Calculated properties

With HSE06 on r2SCAN geometries, we obtain for an O atom (bonded to 1 In and 2 Ga; 3.50 Å from the defect) at an O vacancy holding two H (charge 0; as two H on metals; the missing O was bonded to 1 In, 1 Ga and 2 Zn; nearest metals Ga at 1.9 Å, Zn at 2.2 Å, In at 2.4 Å, Zn at 2.5 Å and Ga at 3.5 Å) in amorphous InGaZnO4 (cooled at 3 K/ps) (remark: such values missed their lab check; a learned potential made the glass) a ¹⁷O QCC (C_Q) of 4.62 MHz.